Simulation summary

| crystal | space group | case | functional | remark | calculated band gap [eV] |
|---|---|---|---|---|---|
| Ga$_{4}$As$_{3}$Bi | P$\bar{4}$3m | - | PBEsol+D3 | - | 0.00 |
| MoIr4Rh2Ga | P4/mmm | - | r²SCAN+D3(BJ) | - | 0.00 |
| Zr$_{5}$S$_{2}$ | C2/c | - | hybrid DFT (HSE06) | - | 0.00 |
| Ti5Cu | Cmmm | (100) surface, 4.0 Å film | hybrid DFT (HSE06) | - | 0.00 |
| MgBaAsF | - | (100)-cut slab, ca. 11 Å thick, in the ordered crystal's own setting | HISS | - | 2.05 |
| ZnTi$_{2}$Zr$_{3}$ | - | (110)-cut slab, approx. thickness 9 Å, Hf instead of the outermost Ti | HSE12s | - | 0.00 |
| ZnTi$_{8}$Sb$_{2}$ | C2/m | (001)-oriented surface, 6.4 Å thick | hybrid DFT (HSE06) | - | 0.00 |
| Zn$_{3}$CdMg$_{2}$S$_{6}$ | P31m | - | mTASK | - | 4.26 |
| Cu$_{3}$Au$_{2}$Ni$_{4}$ | C2/m | - | hybrid DFT (HSE06) | - | 0.00 |
| AlPtTa | F$\bar{4}$3m | (110)-oriented surface, 14.9 Å thick | HSE03 | - | 0.00 |
| Mo$_{2}$S$_{2}$SeTe | C2/m | nanosheet, 1L nanosheet | r²SCAN+D3(BJ) | - | 1.55 |
| Cu$_{4}$Ga$_{3}$YO$_{8}$ | C2/m | - | hybrid DFT (HSE06) | - | 2.29 |
| Co2AgCu2Al5 | Cm | (010) surface, 4.0 Å film | HSE12s | - | 0.00 |
| MgPb2HgSe4 | I-42m | - | GW (G0W0@PBE) | - | 1.25 |
| In$_{2}$AgSbTe$_{2}$ | Cmc2$_{1}$ | - | MS1 | doubtful: the gap is so narrow that the bands may be crossed or inverted | 0.14 |
| BiSe$_{2}$ | C2/m | - | HSE06+D3 | - | 1.33 |
| HfY$_{4}$N$_{5}$ | I4/m | (110)-oriented surface, 10.7 Å thick | hybrid DFT (HSE06) | - | 0.00 |
| SnSi$_{3}$O$_{8}$ | P3 | - | WC | - | 3.63 |
| Al$_{3}$PtMg$_{3}$Ge$_{2}$ | P$\bar{6}$2m | (10$\bar{1}$0)-oriented surface, 5.8 Å thick | v2-sregTM | - | 0.00 |
| BiIn | Pmmn | - | DFT (r2SCAN) | - | 0.00 |
| Pd$_{3}$Ti$_{3}$Ge$_{2}$Si | - | (10$\bar{1}$0)-cut slab, slab thickness of about 11 Å, indexed in the ordered cell, Ge atoms nearest the surface replaced with Pt | hybrid DFT (HSE06) | - | 0.00 |
| Pt$_{2}$Ni$_{3}$U | Imm2 | - | DFT (r2SCAN) | - | 0.00 |
| BiSnPd$_{2}$In | C2/m | - | DFT (r2SCAN) | - | 0.00 |
| ScAsSe | Pnma | (001)-oriented surface, 9.0 Å thick | hybrid DFT (HSE06) | - | 0.66 |
| Cs4KAu5 | P4/mmm | (110) surface, 11.7 Å film | hybrid DFT (HSE06) | - | 1.04 |
| InAuPd$_{3}$ | Cmcm | (100)-oriented surface, 6.9 Å thick | hybrid DFT (HSE06) | - | 0.00 |
| Ni$_{2}$Cu$_{2}$Au$_{5}$ | Imm2 | - | DFT (PBEsol) | - | 0.00 |
| Y$_{2}$MgS$_{3}$ | - | (100)-cut slab, ~8 Å thick ({110} of the parent cubic lattice), outermost Y replaced by Sc | hybrid DFT (HSE06) | - | 0.00 |
| HfIrSb | P-42m | - | LAK | - | 0.00 |
| HgRb$_{2}$GeSe$_{4}$ | I$\bar{4}$2m | - | DFT (r2SCAN) | - | 1.90 |
| Nb$_{2}$WTaSi$_{4}$P$_{4}$ | I4mm | - | r²SCAN+SOC | - | 0.00 |
| PtRh$_{2}$Ru | I$\bar{4}$m2 | (100)-oriented surface, 5.7 Å thick | hybrid DFT (HSE06) | - | 0.00 |